Relaxed structures from a DFT study of interstitial Si at the C core of the 90° Shockley partial in SiC (F-43m)

They can include metastable forms and reference structures, such as a clean host or a free molecule. Learned potentials proposed many of the starting structures, and made any amorphous part.

The defect in the perfect supercell (C288Si289, charge +3, net moment 1 μB), relaxed in r2SCAN:
577
Lattice="16.0065 -15.0911 0 16.0065 15.0911 0 0 0 12.3218" pbc="T T T"
Si 16.015 -15.079 0.002
C 16.007 -13.201 0
Si 17.785 -12.573 0.001
C 12.448 -10.687 0
C 17.783 -10.689 0
Si 14.226 -10.057 0
Si 19.556 -10.062 0.001
C 8.892 -8.173 0
C 14.226 -8.174 0
C 19.559 -8.175 0
Si 10.671 -7.544 0
Si 16.002 -7.545 0
Si 21.326 -7.547 0.003
C 10.671 -5.659 0
C 16.004 -5.659 0
C 21.329 -5.66 0.002
Si 7.118 -5.03 0
Si 12.449 -5.032 0
Si 17.778 -5.03 0.001
Si 23.081 -5.02 0.015
C 7.114 -3.144 0
C 12.449 -3.145 0
C 17.783 -3.144 0
C 23.116 -3.141 0.001
C 28.458 -3.098 0.008
Si 3.565 -2.513 0.001
Si 8.894 -2.519 0
Si 14.227 -2.52 0
Si 19.555 -2.513 0.001
Si 24.876 -2.481 0.016
C 3.556 -0.629 0
C 8.892 -0.629 0
C 14.228 -0.63 0
C 19.562 -0.628 0
C 24.895 -0.616 0.003
C 30.237 -0.617 0.001
Si 5.336 -0.003 0.001
Si 10.671 -0.01 0
Si 16.007 -0.007 0.001
Si 21.336 0.005 0.001
Si 26.673 0.016 0.003
C 5.332 1.884 0
C 10.671 1.886 0
C 16.008 1.883 0.001
C 21.341 1.888 0
C 26.676 1.891 0
Si 7.107 2.502 0.002
Si 12.451 2.495 0
Si 17.789 2.51 0.001
Si 23.118 2.521 0.001
Si 28.456 2.524 0.001
C 7.105 4.394 0
C 12.453 4.409 0.002
C 17.787 4.4 0.001
C 23.12 4.403 0.001
Si 8.872 4.995 0.009
Si 14.249 4.992 0.01
Si 19.57 5.029 0.001
Si 24.899 5.035 0.001
C 8.85 6.899 0.008
C 14.254 6.898 0.025
C 19.567 6.916 0.002
Si 16.05 7.539 0.01
Si 21.35 7.546 0.001
C 16 9.426 0.002
C 21.343 9.432 0
Si 17.805 10.065 0.001
C 17.784 11.947 0
Si 14.254 12.607 0.009
Si 10.588 7.403 0.136
Si 12.555 10.187 0.138
Si 15.118 -12.569 1.541
C 15.116 -10.688 1.54
C 20.449 -10.691 1.54
Si 11.559 -10.056 1.541
Si 16.892 -10.059 1.541
C 11.559 -8.173 1.54
C 16.893 -8.174 1.54
C 22.219 -8.177 1.543
Si 8.006 -7.544 1.541
Si 13.337 -7.544 1.54
Si 18.665 -7.545 1.541
C 8.004 -5.659 1.54
C 13.338 -5.659 1.54
C 18.669 -5.66 1.541
C 24.014 -5.663 1.529
Si 9.783 -5.032 1.54
Si 15.114 -5.031 1.54
Si 20.437 -5.027 1.544
C 4.447 -3.144 1.54
C 9.782 -3.144 1.54
C 15.116 -3.145 1.54
C 20.449 -3.143 1.541
C 25.793 -3.146 1.53
Si 6.229 -2.517 1.541
Si 11.56 -2.52 1.54
Si 16.892 -2.517 1.541
Si 22.217 -2.506 1.544
C 0.89 -0.626 1.541
C 6.224 -0.63 1.54
C 11.56 -0.63 1.54
C 16.895 -0.63 1.541
C 22.229 -0.626 1.541
C 27.565 -0.616 1.544
Si 2.672 0.003 1.541
Si 8.003 -0.007 1.541
Si 13.338 -0.009 1.54
Si 18.672 -0.001 1.541
Si 24.001 0.013 1.544
Si 29.348 0.015 1.545
C 2.667 1.887 1.54
C 8.001 1.884 1.54
C 13.339 1.886 1.54
C 18.674 1.886 1.541
C 24.008 1.891 1.542
C 29.345 1.891 1.541
Si 4.443 2.513 1.541
Si 9.777 2.499 1.544
Si 15.122 2.501 1.543
Si 20.453 2.516 1.541
Si 25.786 2.524 1.542
C 9.779 4.396 1.542
C 15.123 4.394 1.547
C 20.454 4.402 1.541
C 25.787 4.404 1.54
Si 6.213 5.022 1.545
Si 16.907 5.022 1.544
Si 22.234 5.032 1.541
C 16.905 6.914 1.547
C 22.232 6.917 1.541
Si 18.689 7.545 1.544
C 18.674 9.432 1.541
Si 20.461 10.062 1.541
C 15.121 11.951 1.543
Si 16.909 12.585 1.545
Si 23.975 -7.551 1.561
Si 25.757 -5.007 1.584
Si 27.56 -2.48 1.562
Si 11.559 4.994 1.557
C 11.573 6.899 1.577
Si 13.352 7.537 1.563
C 13.36 9.426 1.577
Si 15.151 10.074 1.557
Si 16.011 -15.084 3.082
C 16.006 -13.203 3.081
Si 17.784 -12.574 3.081
C 12.448 -10.687 3.081
C 17.783 -10.689 3.081
Si 14.226 -10.057 3.081
Si 19.557 -10.062 3.081
C 8.892 -8.173 3.081
C 14.226 -8.174 3.08
C 19.558 -8.175 3.081
Si 10.671 -7.544 3.081
Si 16.002 -7.545 3.081
Si 21.326 -7.547 3.084
C 10.67 -5.659 3.081
C 16.004 -5.659 3.081
C 21.342 -5.66 3.078
Si 7.118 -5.03 3.08
Si 12.448 -5.032 3.08
Si 17.778 -5.03 3.081
Si 23.109 -5.023 3.086
C 7.114 -3.144 3.081
C 12.449 -3.145 3.08
C 17.783 -3.144 3.081
C 23.119 -3.143 3.079
C 28.456 -3.14 3.082
Si 3.565 -2.513 3.082
Si 8.894 -2.519 3.081
Si 14.226 -2.519 3.08
Si 19.556 -2.513 3.081
Si 24.888 -2.507 3.086
C 3.557 -0.628 3.081
C 8.892 -0.63 3.081
C 14.228 -0.63 3.08
C 19.562 -0.628 3.081
C 24.899 -0.629 3.079
C 30.235 -0.625 3.081
Si 5.337 -0.002 3.081
Si 10.671 -0.009 3.081
Si 16.006 -0.006 3.081
Si 21.336 0.004 3.082
Si 26.674 0.016 3.085
C 5.334 1.886 3.081
C 10.671 1.883 3.081
C 16.008 1.883 3.082
C 21.341 1.888 3.081
C 26.675 1.892 3.081
Si 7.11 2.508 3.082
Si 12.45 2.499 3.084
Si 17.788 2.511 3.081
Si 23.118 2.521 3.082
Si 28.455 2.523 3.082
C 7.111 4.4 3.081
C 12.454 4.394 3.086
C 17.788 4.4 3.082
C 23.12 4.403 3.081
Si 8.883 5.018 3.085
Si 14.236 5.018 3.086
Si 19.57 5.029 3.082
Si 24.899 5.034 3.081
C 8.889 6.915 3.081
C 14.234 6.913 3.084
C 19.567 6.916 3.082
Si 10.661 7.54 3.107
Si 16.021 7.543 3.086
Si 21.349 7.546 3.081
C 10.676 9.428 3.071
C 16.015 9.431 3.086
C 21.343 9.432 3.08
Si 12.452 10.072 3.107
Si 17.801 10.065 3.085
C 17.788 11.948 3.082
Si 14.236 12.589 3.086
Si 15.117 -12.571 4.621
C 15.115 -10.688 4.621
C 20.45 -10.69 4.621
Si 11.559 -10.056 4.621
Si 16.892 -10.059 4.621
C 11.559 -8.173 4.621
C 16.892 -8.174 4.621
C 22.226 -8.176 4.62
Si 8.006 -7.544 4.621
Si 13.337 -7.544 4.621
Si 18.665 -7.545 4.62
Si 23.993 -7.549 4.62
C 8.003 -5.659 4.621
C 13.337 -5.659 4.621
C 18.673 -5.659 4.62
C 24.009 -5.661 4.62
Si 9.783 -5.032 4.621
Si 15.113 -5.031 4.621
Si 20.444 -5.027 4.62
Si 25.772 -5.019 4.618
C 4.448 -3.144 4.621
C 9.781 -3.145 4.621
C 15.116 -3.144 4.621
C 20.451 -3.144 4.62
C 25.789 -3.143 4.62
Si 6.229 -2.516 4.621
Si 11.56 -2.52 4.621
Si 16.892 -2.517 4.621
Si 22.221 -2.509 4.62
Si 27.564 -2.498 4.621
C 0.89 -0.627 4.621
C 6.225 -0.629 4.621
C 11.56 -0.631 4.621
C 16.895 -0.63 4.621
C 22.23 -0.628 4.621
C 27.566 -0.623 4.621
Si 2.671 0.003 4.621
Si 8.003 -0.006 4.621
Si 13.339 -0.01 4.621
Si 18.671 -0.001 4.621
Si 24.004 0.006 4.62
Si 29.346 0.011 4.621
C 2.667 1.887 4.621
C 8.002 1.885 4.621
C 13.341 1.881 4.621
C 18.674 1.886 4.621
C 24.009 1.887 4.621
C 29.344 1.889 4.621
Si 4.444 2.513 4.621
Si 9.779 2.504 4.62
Si 15.12 2.506 4.622
Si 20.453 2.516 4.621
Si 25.785 2.524 4.621
C 9.781 4.399 4.62
C 15.12 4.399 4.622
C 20.454 4.402 4.621
C 25.787 4.405 4.621
Si 6.216 5.026 4.62
Si 11.557 5.016 4.622
Si 16.903 5.025 4.621
Si 22.233 5.033 4.621
C 11.563 6.913 4.622
C 16.899 6.915 4.622
C 22.233 6.918 4.621
Si 13.343 7.542 4.621
Si 18.684 7.545 4.622
C 13.343 9.43 4.622
C 18.68 9.432 4.622
Si 15.13 10.069 4.622
Si 20.462 10.062 4.621
C 15.12 11.949 4.621
Si 16.905 12.583 4.62
Si 10.656 7.536 6.134
Si 12.453 10.078 6.134
Si 16.011 -15.084 6.16
C 16.006 -13.203 6.161
Si 17.784 -12.574 6.16
C 12.448 -10.687 6.161
C 17.782 -10.689 6.161
Si 14.226 -10.057 6.161
Si 19.557 -10.062 6.16
C 8.892 -8.173 6.161
C 14.226 -8.174 6.161
C 19.558 -8.175 6.16
Si 10.671 -7.544 6.161
Si 16.002 -7.545 6.161
Si 21.326 -7.547 6.156
C 10.67 -5.659 6.161
C 16.004 -5.659 6.16
C 21.34 -5.66 6.162
Si 7.118 -5.031 6.161
Si 12.448 -5.032 6.161
Si 17.778 -5.03 6.16
Si 23.106 -5.025 6.153
C 7.114 -3.144 6.161
C 12.449 -3.145 6.161
C 17.783 -3.144 6.16
C 23.12 -3.144 6.161
C 28.457 -3.139 6.158
Si 3.564 -2.513 6.16
Si 8.894 -2.519 6.161
Si 14.226 -2.519 6.161
Si 19.556 -2.513 6.16
Si 24.889 -2.503 6.153
C 3.557 -0.628 6.161
C 8.892 -0.63 6.161
C 14.228 -0.63 6.162
C 19.562 -0.629 6.16
C 24.898 -0.627 6.162
C 30.235 -0.625 6.161
Si 5.337 -0.002 6.16
Si 10.67 -0.01 6.16
Si 16.006 -0.006 6.161
Si 21.337 0.005 6.16
Si 26.673 0.015 6.157
C 5.334 1.886 6.161
C 10.671 1.883 6.16
C 16.008 1.883 6.16
C 21.341 1.888 6.161
C 26.676 1.892 6.16
Si 7.11 2.508 6.16
Si 12.451 2.498 6.158
Si 17.788 2.511 6.161
Si 23.118 2.52 6.16
Si 28.455 2.523 6.16
C 7.111 4.4 6.16
C 12.454 4.393 6.157
C 17.787 4.4 6.161
C 23.12 4.403 6.161
Si 8.884 5.019 6.155
Si 14.234 5.018 6.158
Si 19.569 5.029 6.161
Si 24.899 5.035 6.161
C 8.887 6.914 6.158
C 14.23 6.915 6.162
C 19.567 6.916 6.161
Si 16.02 7.543 6.158
Si 21.349 7.546 6.161
C 10.675 9.429 6.169
C 16.015 9.43 6.157
C 21.343 9.432 6.162
Si 17.801 10.064 6.158
C 17.788 11.948 6.16
Si 14.236 12.588 6.155
Si 15.118 -12.569 7.7
C 15.116 -10.688 7.701
C 20.448 -10.691 7.7
Si 11.559 -10.056 7.701
Si 16.892 -10.059 7.701
C 11.559 -8.173 7.701
C 16.893 -8.174 7.701
C 22.219 -8.177 7.698
Si 23.974 -7.552 7.675
Si 8.006 -7.544 7.701
Si 13.337 -7.545 7.701
Si 18.665 -7.545 7.7
C 8.004 -5.659 7.702
C 13.338 -5.659 7.701
C 18.669 -5.66 7.7
C 24.01 -5.665 7.708
Si 9.783 -5.032 7.701
Si 15.114 -5.031 7.701
Si 20.437 -5.027 7.697
Si 25.75 -5.003 7.659
C 4.447 -3.144 7.701
C 9.782 -3.144 7.701
C 15.116 -3.145 7.701
C 20.449 -3.143 7.7
C 25.794 -3.142 7.709
Si 6.229 -2.517 7.701
Si 11.56 -2.52 7.701
Si 16.892 -2.517 7.701
Si 22.217 -2.506 7.696
Si 27.561 -2.48 7.675
C 0.89 -0.626 7.701
C 6.224 -0.63 7.701
C 11.56 -0.63 7.701
C 16.895 -0.63 7.701
C 22.229 -0.626 7.7
C 27.565 -0.616 7.699
Si 2.672 0.003 7.7
Si 8.002 -0.007 7.7
Si 13.338 -0.009 7.702
Si 18.672 -0.001 7.701
Si 24.001 0.013 7.697
Si 29.348 0.015 7.697
C 2.667 1.887 7.701
C 8.001 1.883 7.701
C 13.339 1.886 7.702
C 18.674 1.886 7.701
C 24.008 1.891 7.7
C 29.345 1.891 7.701
Si 4.443 2.512 7.7
Si 9.777 2.498 7.698
Si 15.122 2.501 7.698
Si 20.453 2.516 7.701
Si 25.786 2.524 7.7
C 9.779 4.395 7.698
C 15.122 4.394 7.696
C 20.454 4.402 7.701
C 25.787 4.404 7.701
Si 6.212 5.022 7.697
Si 11.558 4.991 7.682
Si 16.907 5.022 7.7
Si 22.234 5.032 7.701
C 11.569 6.896 7.667
C 16.904 6.915 7.696
C 22.233 6.917 7.701
Si 13.349 7.538 7.69
Si 18.689 7.545 7.699
C 13.361 9.429 7.667
C 18.674 9.431 7.703
Si 15.152 10.075 7.683
Si 20.461 10.062 7.702
C 15.121 11.952 7.699
Si 16.91 12.586 7.698
Si 10.59 7.426 9.099
Si 12.535 10.176 9.099
Si 16.015 -15.08 9.24
C 16.007 -13.201 9.242
Si 17.785 -12.573 9.241
C 12.448 -10.687 9.242
C 17.783 -10.689 9.241
Si 14.227 -10.057 9.241
Si 19.557 -10.062 9.241
C 8.892 -8.173 9.242
C 14.226 -8.174 9.241
C 19.558 -8.175 9.241
Si 10.671 -7.544 9.242
Si 16.002 -7.545 9.241
Si 21.324 -7.548 9.238
C 10.671 -5.659 9.242
C 16.004 -5.659 9.241
C 21.33 -5.66 9.238
Si 7.118 -5.031 9.242
Si 12.449 -5.032 9.241
Si 17.777 -5.03 9.241
Si 23.083 -5.018 9.226
C 7.114 -3.144 9.242
C 12.449 -3.145 9.241
C 17.783 -3.144 9.241
C 23.114 -3.14 9.24
C 28.461 -3.103 9.233
Si 3.566 -2.513 9.241
Si 8.894 -2.519 9.241
Si 14.227 -2.52 9.241
Si 19.556 -2.513 9.24
Si 24.874 -2.484 9.226
C 3.556 -0.629 9.242
C 8.892 -0.63 9.241
C 14.228 -0.63 9.242
C 19.562 -0.628 9.241
C 24.896 -0.617 9.239
C 30.237 -0.617 9.241
Si 5.336 -0.003 9.241
Si 10.671 -0.011 9.241
Si 16.007 -0.007 9.241
Si 21.336 0.005 9.241
Si 26.674 0.018 9.238
C 5.332 1.884 9.241
C 10.671 1.885 9.241
C 16.008 1.883 9.241
C 21.341 1.888 9.241
C 26.676 1.892 9.242
Si 7.107 2.503 9.24
Si 12.45 2.495 9.242
Si 17.789 2.51 9.241
Si 23.118 2.521 9.241
Si 28.456 2.524 9.241
C 7.104 4.394 9.241
C 12.449 4.412 9.243
C 17.787 4.4 9.241
C 23.12 4.403 9.242
Si 8.87 4.992 9.23
Si 14.249 4.992 9.233
Si 19.57 5.029 9.241
Si 24.899 5.034 9.242
C 8.855 6.898 9.232
C 14.257 6.896 9.215
C 19.567 6.916 9.241
Si 16.049 7.538 9.233
Si 21.35 7.546 9.242
C 15.996 9.428 9.244
C 21.343 9.432 9.242
Si 17.803 10.067 9.242
C 17.785 11.947 9.241
Si 14.256 12.61 9.231
C 10.686 9.422 9.287
Si 15.118 -12.569 10.782
C 15.116 -10.688 10.782
C 20.448 -10.691 10.782
Si 11.56 -10.056 10.782
Si 16.892 -10.059 10.782
C 11.56 -8.173 10.782
C 16.893 -8.174 10.782
C 22.222 -8.178 10.78
Si 23.976 -7.554 10.784
Si 8.006 -7.544 10.782
Si 13.337 -7.545 10.782
Si 18.665 -7.545 10.781
C 8.004 -5.659 10.782
C 13.338 -5.659 10.782
C 18.67 -5.66 10.781
C 23.963 -5.665 10.783
Si 9.783 -5.032 10.782
Si 15.114 -5.032 10.782
Si 20.436 -5.026 10.781
Si 25.61 -4.905 10.76
C 4.447 -3.144 10.782
C 9.782 -3.144 10.782
C 15.116 -3.145 10.782
C 20.449 -3.143 10.781
C 25.778 -3.098 10.783
Si 6.229 -2.516 10.782
Si 11.56 -2.52 10.782
Si 16.892 -2.517 10.781
Si 22.216 -2.505 10.781
Si 27.564 -2.48 10.784
C 0.887 -0.628 10.782
C 6.225 -0.629 10.782
C 11.56 -0.63 10.782
C 16.895 -0.63 10.782
C 22.229 -0.626 10.782
C 27.566 -0.619 10.781
Si 2.672 0.002 10.782
Si 8.004 -0.007 10.782
Si 13.339 -0.011 10.781
Si 18.672 -0.001 10.782
Si 24 0.014 10.782
Si 29.35 0.017 10.781
C 2.666 1.886 10.782
C 8.002 1.887 10.782
C 13.339 1.885 10.782
C 18.674 1.886 10.782
C 24.008 1.891 10.782
C 29.345 1.892 10.782
Si 4.443 2.511 10.782
Si 9.779 2.495 10.78
Si 15.123 2.499 10.782
Si 20.453 2.516 10.782
Si 25.786 2.524 10.782
C 9.777 4.41 10.78
C 15.122 4.395 10.782
C 20.453 4.402 10.782
C 25.788 4.404 10.782
Si 6.211 5.02 10.781
Si 11.556 4.963 10.788
Si 16.909 5.021 10.781
Si 22.234 5.032 10.782
C 16.903 6.914 10.782
C 22.232 6.917 10.782
C 11.554 6.965 10.791
Si 13.504 7.427 10.777
Si 18.692 7.544 10.783
Si 11.569 8.796 10.764
C 13.29 9.422 10.791
C 18.676 9.431 10.782
Si 15.179 10.088 10.789
Si 20.463 10.062 10.782
C 15.108 11.948 10.78
Si 16.913 12.585 10.781
C 10.705 9.408 12.261
